Simulation summary

[r2SCAN+D3(BJ)] In2Ga4SeS5 [Cm, monoclinic], +1.8% shear strain between [010] and [100]: electron effective mass = 0.20 mₑ
[HLE16] In2ZrSe3 [P21/m, monoclinic], +2.4% biaxial strain in the (010) plane: theoretical bandgap energy = 0.4 eV
[DFT-HSE06] Mg3Hg5S8 [R3m], at 2 GPa: theoretical bandgap energy = 1.4 eV
[TASK] Ti6PtAl2 [P-62m], on the lattice of Hf6PtAl2: electronic DOS in a window of about ±0.2 eV centered on the Fermi energy = 1.006 states/eV per atom